## amorphous InGaZnO4 quenched at 3 K/ps, O atom (bonded to 1 In, 1 Ga and 2 Zn; 2.77 Å from the defect) at an O vacancy (charge 0; the missing O was bonded to 3 Ga; nearest metals Ga at 1.7 Å, Ga at 1.9 Å, Ga at 2.4 Å, Ga at 2.8 Å and Zn at 3.3 Å)
r2SCAN meta-GGA results
remark: not checked against measurements; a learned potential made the glass; with the core hole its sign may differ
initial-state O 1s binding energy relative to the average for oxygen in the defect-free film: 0.52 eV
O 1s BE shift (initial state only, same atom, defective minus pristine): 0.35 eV

## dried amorphous SiO2 surface with strained, exposed Si and a free OH density of 1.4 nm⁻², surface Si atom (bonded to 4 O, and to N of the adsorbate; 1.4 Å below the adsorbate-free surface's top heavy atom) beside intact adsorbed Hf(NEtMe)4, coverage 0.69 × 10¹⁴ cm⁻²
PBEsol ΔSCF on r²SCAN+rVV10 geometries results
remark: its lab check passed, but had no case like this; one small patch, and a learned potential made the glass; the surface is metastable, as it has a lower form; at best metastable, as a reacted form is lower
binding energy Eb of the silicon 2p3/2 level with respect to the vacuum level of the surface without adsorbates (calibrated to one measured line): 108.62 eV
Si 2p3/2 CLS relative to the substrate component: 0.05 eV